[vdW-DF-cx] hexagonal magnesium ruthenium arsenide MgRu₆As₄ [P-6m2, hexagonal], Au dopant on a Ru site (4-fold site), site fraction 1/18: DOS near E_F (about ±0.4 eV) = 0.609 states/eV per atom
[AM05] hexagonal niobium copper silicide Nb₂Cu₃Si [P6₃/mmc, hexagonal], Ta dopant on a Nb site, site fraction 1/12: DOS near E_F (about ±0.4 eV) = 0.977 states/eV per atom
[vdW-DF3-opt1] hexagonal Hf-Ni-Ga compound Hf₆NiGa₂ [P-62m, hexagonal], Zr dopant on a Hf site (14-fold site), dopant: Zr, 16.7%: DOS near E_F (about ±0.4 eV) = 0.964 states/eV per atom
[PBEsol] orthorhombic Mg-Hf-Pt-Bi compound MgHfPt₂Bi₂ [Fdd2, orthorhombic], neutral Mg antisite on the Pt site, 24-atom supercell: DOS near E_F (about ±0.4 eV) = 0.299 states/eV per atom
[r2SCAN] B2 PdAl [Pm-3m], Sn substituting for Pd, 12.5% Sn: DOS near E_F (about ±0.4 eV) = 0.224 states/eV per atom
[HSE06] Ti5Ru4Cu [P4/m], neutral N interstitial, 30-atom cell: DOS near E_F (about ±0.4 eV) = 0.383 states/eV per atom
[r2SCAN+SOC] AlB2-type YB₂, Nb dopant on an Y site, site fraction 1/18: DOS near E_F (about ±0.4 eV) = 0.283 states/eV per atom
[HSE06] MnGaGe [P4/nmm]: DOS near E_F (about ±0.4 eV) = 0.267 states/eV per atom, spin polarization ratio near the Fermi energy = -1.34 %, maximum local spin moment = 4.014 Bohr magnetons; vs experiment: ordered moment 1.66 μB (Cu2Sb type, for Mn, M(I) site)
[WC] hcp Ag [P6₃/mmc, hexagonal], substitutional Nb, dopant: Nb, 6.25%: DOS near E_F (about ±0.4 eV) = 0.419 states/eV per atom
[PBEsol] InGaAlSb3 [Amm2], Si substituting for Al, 1 in 4: DOS near E_F (about ±0.4 eV) = 0.347 states/eV per atom
[vdW-DF-cx] tetragonal Hf-Ta-Ru compound Hf₃TaRu₂ [P4/mmm, tetragonal]: DOS near E_F (about ±0.4 eV) = 0.650 states/eV per atom
[PBEsol] orthorhombic Cd-Ir-Al compound CdIrAl₂ [Cmcm, orthorhombic]: DOS near E_F (about ±0.4 eV) = 0.332 states/eV per atom